Calculated properties

According to AM05, InN4Sc3 in C2/m (ordering with C2/m symmetry, 42% of pairs unlike) (remark: doubtful: it includes the strain energy of another functional's geometry) has an energy relative to the C2/m order with 46% unlike pairs of 4.375 meV/atom.